| Formula | Space group | System | Method | Result |
|---|---|---|---|---|
| MnIrSn | F-43m | - | DFT (r2SCAN) | maximum local moment m_max 3.90 μB; net magnetization 0.00 T; modulus of the electron spin polarization P(EF) 0.00 %; energy change from FM to the most stable non-FM ordering -175 meV per magnetic atom |
| PaTa2B3O12(1 0 -1) surface | P-1 | - | DFT (r2SCAN) | surface formation energy 0.67 J/m^2 |
| Cu9Zn5 | R-3m | - | DFT (r2SCAN) | magnetic moment per atom 0.00 μB/atom |
| MgAl3SiN5 | P2_1 | temperature: 300 | r²SCAN+rVV10 | κL along the highest-κ direction at room temperature (r2SCAN, BTE) 118.10 W/m·K; directionally averaged lattice thermal conductivity κl at room temperature for a monoisotopic composition (Peierls–Boltzmann equation, r2SCAN) 111.19 W/m·K; proportion of heat-carrying phonon scattering due to four-phonon interactions in an r2SCAN BTE calculation at room temperature 1.8 %; phonon MFP at 50% of cumulative κL at room temperature from the Boltzmann transport equation with r2SCAN 354.8 nm; lattice thermal conductivity κa at room temperature from r2SCAN BTE calculations 100.65 W/m·K; component of the lattice thermal conductivity tensor along b at room temperature (DFT-r2SCAN, BTE) 118.10 W/m·K |